Calculations on an O atom (neighbours Ga at 1.84 Å (which has 4 O), Ga at 1.86 Å (5 O), Ga at 1.93 Å (4 O); 2.46 Å from the defect) at an O vacancy with two H 3.9 and 4.1 Å away (charge 0; as two H on metals; the missing O was bonded to 3 Ga; the metals nearest to the vacant site are Ga at 2.1 Å, Ga at 2.1 Å, Ga at 2.8 Å, Ga at 2.9 Å and Ga at 2.9 Å) in amorphous In-Ga oxide (In:Ga = 1:5) with HSE06 on r2SCAN geometries (remark: such values missed their lab check; a learned potential made the glass; includes a lasting rearrangement of the glass) yield a C_Q (e²qQ/h) of ¹⁷O of 5.21 MHz and an electric-field-gradient (EFG) asymmetry η of 0.34. With r2SCAN, we obtain for an Irᵢ center in NiSi₂ [Fm3̄m, No. 225] (remark: not checked against measurements; it pushes an atom of Ni off its site) a solution energy of Ir relative to bulk Ir of 0.17 eV. With r2SCAN+rVV10, we obtain for the reaction Si-H + H2S → Si-SH + H2 of one molecule with one Si-H bond in hydrogenated amorphous silicon, with 10% H (modelled as H12Si108) (at one 1.5 Å bond picked for a low product, with the attacked Si bonded to 1 H and 3 Si, and the leaving H to 1 Si) (remark: barely checked against measurements; a learned potential made the glass; some cells of the glass have a lower form; probably about 0.2 eV too low, to judge by coupled cluster on molecules) an E(TS) − E(free molecule) − E(empty glass) of 1.48 eV. With HSE06-D3(BJ)//r2SCAN+rVV10, we obtain for the etch step (*O)SiF3 + HF(g) → *OH + SiF4(g) (HF breaking the last Si-O back bond, with a neighbouring group of the surface as the proton's relay; once the site has reacted with 2 HF) on α-quartz SiO₂(101̄0) with 7.6 vicinal silanols per nm² (supercell cross-section 1.31 nm²) (remark: not checked against measurements) an adsorption energy E_ads before reaction (negative = exothermic) of -0.56 eV and a reaction energy E_rxn (separated reactants to separated products, best of the sites sampled) of -0.24 eV.